Calculated properties

Mo$_2$GaC MAX phase, point defect $\mathrm{Co_{Mo}}$, site fraction 1/16
functional: optB88-vdW
density of states within about 0.4 eV of the Fermi level: 0.602 states/eV per atom

Sc$_4$TiAl$_3$ (P4/mmm), point defect $\mathrm{Va_{Sc}}$[0], simulation box of 32 atoms
functional: MS-B86bl
density of states within about 0.4 eV of the Fermi level: 0.635 states/eV per atom
spin polarisation near the Fermi level: 7.10 %
net spin moment of the cell: 12.15 μB
largest spin moment on one atom: 1.609 μB

In$_3$GaTeSeS$_2$ (Pm)
functional: PBEsol
volume: 25 Å³ per atom

Ga$_4$Se$_3$S (C2/m)
functional: r2SCAN+D3(BJ)
volume: 24 Å³ per atom

YGa$_2$Sb (P4/mmm), point defect $\mathrm{Ge_{Sb}}$, site fraction 1/8
functional: HSE06
substitution energy: 0.3 eV

ZnCd4Se2S3 (C2)
functional: PBEsol
volume: 25 Å³ per atom

Ti$_3$WGeSi$_7$ (P2), point defect $\mathrm{Ge_{Si}}$[0] (site 7 of 7), 36-atom supercell, elemental reference states
functional: PBEsol
formation energy: 0.5 eV

FeCo6Al5 (C2/m), Ga substituting for Al (site 3 of 3), 1 in 15
functional: MACE-MPA-0 (machine-learned potential)
substitution energy: 0.6 eV

MnCo$_4$Ga$_3$ (R$\bar{3}$m)
functional: OFR2
remark: doubtful: the average over energy may be far from the value at the Fermi level itself, and can even change the other way
spin polarisation near the Fermi level: 32.37 %

CsO3Cl (R3m), (11-20) surface, 9.5 Å film
functional: HSE06@PBE
calculated band gap: 6.6 eV

NbFeP (Pnma)
functional: MACE-MPA-0 (machine-learned potential)
formation energy: -0.9 eV per atom

HgZn4STe4 (R3m), (11-20) surface, 6.4 Å film
functional: HISS+SOC
remark: doubtful: it includes the strain energy of another functional's geometry
surface energy: 0.2 J/m²